Formula & System & Functional & Remark & Result \\
\hline
Hf substituting for one Ru atom at a depth of 2.2 Å in Ru/Si-terminated RuSi(110) (CsCl structure) & - & rev-vdW-DF2 & this method missed its lab check on pure metals & substitution energy (Hf taken from solid Hf, Ru returned to solid Ru) 0.80 eV; segregation energy (from the like site 4.2 Å deep, negative if this site is favored) -0.78 eV \\
CoCp adsorbed on Si-terminated CoSi2(111) precovered with 16.1 Si per nm² & 1.12 nm² cell & rev-vdW-DF2 & - & net Bader charge on the adsorbate -0.06 e; work function change on adsorption -1.03 eV; highest harmonic wavenumber of the adsorbate 3144 cm-1 \\
clean Mo(110) surface & C atom (bonded to 2 F and C, and to Mo of the surface) of intact adsorbed hexafluorobutadiene, coverage 0.89 per nm² & PBEsol ΔSCF on r2SCAN+rVV10 geometries & its lab check passed, but had no case like this; at best metastable, as a reacted form is lower & core-level C 1s binding energy (from the Fermi level, calibrated to one measured line) 287.59 eV \\
the gas-phase oxidative addition RhCl(CO) + SiH4 → RhH(SiH3)Cl(CO) & - & PBE0-D3(BJ)//ωB97X-D3(BJ) & the same calculation in ωB97M-V missed its lab check on activation energies & activation enthalpy at 298 K (from separated reactants, triplet path) 46.9 kJ/mol \\
gas-phase reaction Al(C2H5)2(EtCp) → Al(cyclo[C(CH2CH2)CHCHCHCH])(C2H5) + C2H6 & - & CCSD(T)//PBE0-D3(BJ) & the same calculation in ωB97M-V missed its lab check on main-group barriers & activation enthalpy at 298 K (one step) 207.7 kJ/mol \\
reaction in which HOCl oxidizes the Si-Si bond of the silicon model cluster Si(SiH$_{3}$)F$_{2}$-SiH$_{3}$ in water & 3 further explicit waters, etchant at 1 mol/L, multistep oxidation & PBE0-D3(BJ)/SMD//B3LYP-D4 & this method missed its lab check & Gibbs energy barrier at 25 °C (largest rise from the reactants or any minimum reached first) 48.4 kJ/mol; log10 of the Eyring rate per bond in s⁻¹ (25 °C, 1 mol/L of etchant) 4.3 \\
clean Pt(111) surface & tricarbonyl(1,3-cyclohexadiene)ruthenium adsorbed, 1.07 nm² cell & r2SCAN+rVV10 & its electronic state is in doubt; the adsorbed molecule has a nearly broken bond & change in the cell's dipole moment on adsorption (positive if its positive end points outward) 0.74 e Å; change in work function on adsorption -1.25 eV; zero-point correction to the adsorption energy -0.01 eV; harmonic entropy of adsorption (250 °C, 1 bar) -233 J/(mol K) \\
reaction 5/6 [Al(N(CH3)2)3]2(g) + 1/2 [CoCl2]2(g) → CoAl(s) + 2/3 AlCl3(g) + 5 CH3NCH2(g) + 5/2 H2(g) & - & optB88-vdW//rev-vdW-DF2 & this method missed its lab check, putting depositions too far uphill & electronic reaction energy 5.27 eV; reaction free energy with each gas at 1 bar (200 °C) -0.58 eV; reaction free energy with each gas at 1 bar (300 °C) -1.60 eV; reaction free energy with each gas at 1 bar (400 °C) -2.63 eV \\
Al$_{2}$O$_{3}$ (amorphous, 7.2 surface OH per nm²) & surface Al atom (bonded to 3 O, and to C of the adsorbate; 0.8 Å below the adsorbate-free surface's top heavy atom) beside intact adsorbed CF2, coverage 0.90 per nm² & HSE06 ΔSCF on r2SCAN+rVV10 geometries & its lab check passed, but had no case like this; one small patch, and a learned potential made the glass; the surface is metastable, as it has a lower form; its calibration, in a metal, may not carry over; at best metastable, as a reacted form is lower; a bond of the surface opens & core-level Al 2p3/2 binding energy (from the vacuum level of the adsorbate-free surface, calibrated to one measured line) 78.79 eV \\
TaCl$_{3}$ on Si-terminated TaSi$_{2}$(10$\bar{1}$2) & - & RPBE//rev-vdW-DF2 & the same calculation in rev-vdW-DF2 missed its lab check; the surface itself rearranges; may be bound too weakly, as this method favours another spin & adsorption energy (negative if bound) -2.97 eV; formation energy (against Ta(s), HCl(g) and H2(g)) -3.16 eV \\
gas-phase reaction WF6 + H2O → WF5(OH) + HF & - & transition-state theory on ωB97M-V//PBE0-D3(BJ) & not checked against measurements; the barrier from the reactants' complex may be much higher & log10 of the rate per molecule in s⁻¹ under 100 Pa of the co-reactant (200 °C) -5.1; log10 of the rate per molecule in s⁻¹ under 100 Pa of the co-reactant (300 °C) -3.7; log10 of the rate per molecule in s⁻¹ under 100 Pa of the co-reactant (400 °C) -2.7 \\
bare (100) face of TiN & bis(ethylbenzene)molybdenum adsorbed on a full inhibitor layer of pyridine (bound by pyridine → C5H4N* + ½ H2; 4.5 per nm²), 1.78 nm² cell & transition-state theory on r2SCAN+rVV10 & not checked against measurements; a structure isn't fully relaxed; its electronic state is in doubt; with estimated vibrations & Arrhenius activation energy of molecular desorption (250 °C) 0.59 eV; log10 of the prefactor of molecular desorption in s⁻¹ (250 °C) 18.4; log10 of the rate constant of molecular desorption in s⁻¹ (150 °C) 11.4; log10 of the rate constant of molecular desorption in s⁻¹ (250 °C) 12.8 \\